Calculated properties

Sn2PbGe3Te6 (P1); WC; hole effective mass mh* harmonically averaged over directions: 0.370 m_0
Mg2Hg4Te3Se3 (P1); HLE17; hole effective mass mh* harmonically averaged over directions: 0.233 m_0
Mg5ZnSSe2Te3 (Pm); r²SCAN-L; hole effective mass mh* harmonically averaged over directions: 0.757 m_0
Ag3Na3SbAs (R3m); r2SCAN; hole effective mass mh* harmonically averaged over directions: 0.298 m_0; max. Γ phonon freq. (computed cell): 240.3 cm^-1; mixing energy relative to Na3Ag3Sb2 and Na3Ag3As2 in the R-3m structure: 3.212 meV atom⁻¹
HgAg2SiSSe3 (Cm); TPSS (remark: doubtful: the gap is so narrow that the bands may be inverted); hole effective mass mh* harmonically averaged over directions: 0.715 m_0
Al8PAs7 (R3m); PBEsol; hole effective mass mh* harmonically averaged over directions: 0.261 m_0; arithmetic mean of the Voigt and Reuss shear moduli: 40.27 GPa; Hill-averaged Young's modulus: 102.2 GPa; stiffness matrix element C11: 135.4 GPa; stiffness matrix element C12: 47.35 GPa
RbSnInBr6 (P312); HSE06 (remark: doubtful); hole effective mass mh* harmonically averaged over directions: 6.254 m_0
Al6PAs4Sb (P3m1); LDA; hole effective mass mh* harmonically averaged over directions: 0.284 m_0
SiTeS (I212121); PBEsol; hole effective mass mh* harmonically averaged over directions: 0.623 m_0; arithmetic mean of the Voigt and Reuss shear moduli: 14.96 GPa; Hill-averaged Young's modulus: 36.52 GPa; max. Γ phonon freq. (computed cell): 499.8 cm^-1; mixing energy relative to SiS2 and SiTe2 in the I-42d structure: 32.29 meV atom⁻¹; isotropic Poisson ratio (VRH): 0.221
Zn3Se2Te (C222); r2SCAN; hole effective mass mh* harmonically averaged over directions: 0.384 m_0
AgSr2Sb (R-3m); LAK (remark: doubtful: the gap is so narrow that the bands may be inverted); hole effective mass mh* harmonically averaged over directions: 0.091 m_0
HgCd2ZnS3Se (Pm); r²SCAN+D4; hole effective mass mh* harmonically averaged over directions: 0.293 m_0; mixing energy relative to Cd3HgS3Se and Zn3HgS3Se in the Pm structure: 9.967 meV atom⁻¹
Ag2InGaTeSe3 (P1); r2SCAN; hole effective mass mh* harmonically averaged over directions: 0.206 m_0; max. Γ phonon freq. (computed cell): 230.9 cm^-1; mixing energy relative to Ag2In2TeSe3 and Ag2Ga2TeSe3 in the C2 structure: 0.876 meV atom⁻¹
ZnHgMg4O6 (P-3m1); AM05; hole effective mass mh* harmonically averaged over directions: 1.159 m_0
GaInCdTe2S2 (P1); AM05; hole effective mass mh* harmonically averaged over directions: 0.267 m_0
Pb2HfSnO6 (Imm2); PBEsol; hole effective mass mh* harmonically averaged over directions: 1.622 m_0
Ca2Cs2Br5Cl (Amm2); r2SCAN (remark: doubtful); hole effective mass mh* harmonically averaged over directions: 1.559 m_0
HgPO2I (P21/m); rVV10 (remark: doubtful: it relaxed to a cell whose proportions differ from the given one's by over 8%); hole effective mass mh* harmonically averaged over directions: 1.077 m_0; max. Γ phonon freq. (computed cell): 861.6 cm^-1
GaAl4As5 (Imm2); optB88-vdW; hole effective mass mh* harmonically averaged over directions: 0.213 m_0
Zn4Mg2S2TeSe3 (C2); LDA; hole effective mass mh* harmonically averaged over directions: 0.340 m_0; mixing energy relative to MgZn2SSe2 and MgZn2STe2 in the Imm2 structure: -0.021 meV atom⁻¹
CdNaCsS2 (I-4m2); LDA; hole effective mass mh* harmonically averaged over directions: 0.591 m_0
Al2CdZn2Se6 (P1); r²SCAN+D4; hole effective mass mh* harmonically averaged over directions: 1.022 m_0
Ag2Mg2In2TeSe5 (P1); r2SCAN (remark: doubtful); hole effective mass mh* harmonically averaged over directions: 0.849 m_0
GaRb4I5 (I4); SCAN; hole effective mass mh* harmonically averaged over directions: 2.006 m_0
PtTi2S4Se2 (C2/m); r²SCAN+D3(BJ); hole effective mass mh* harmonically averaged over directions: 0.433 m_0
SnRaLiNaSe4 (I-4); PBEsol; hole effective mass mh* harmonically averaged over directions: 1.176 m_0; arithmetic mean of the Voigt and Reuss shear moduli: 14.68 GPa; Hill-averaged Young's modulus: 38.09 GPa; max. Γ phonon freq. (computed cell): 337.7 cm^-1; mixing energy relative to Li2RaSnSe4 and Na2RaSnSe4 in the I-42m structure: -10.21 meV atom⁻¹; isotropic Poisson ratio (VRH): 0.297
NbTaRb2O6 (Amm2); PBEsol (remark: doubtful); hole effective mass mh* harmonically averaged over directions: 1.463 m_0
TlKS3 (Cmc21); r²SCAN+D4+SOC; hole effective mass mh* harmonically averaged over directions: 0.986 m_0
CdSiF6 (Fm-3m); PBEsol (remark: doubtful); hole effective mass mh* harmonically averaged over directions: 3.853 m_0
BeMgCd4S2Se4 (Cm); PBEsol; hole effective mass mh* harmonically averaged over directions: 0.300 m_0; arithmetic mean of the Voigt and Reuss shear moduli: 18.20 GPa; Hill-averaged Young's modulus: 49.29 GPa; max. Γ phonon freq. (computed cell): 531.8 cm^-1; mixing energy relative to Cd2BeSSe2 and Cd2MgSSe2 in the P3m1 structure: -2.175 meV atom⁻¹; isotropic Poisson ratio (VRH): 0.354
BeZn3S4 (I-42m); r2SCAN; hole effective mass mh* harmonically averaged over directions: 0.449 m_0; energy relative to the P-43m phase: -8.23 meV atom⁻¹
Al6AsSb5 (Pmm2); rMS-RPBEl; hole effective mass mh* harmonically averaged over directions: 0.307 m_0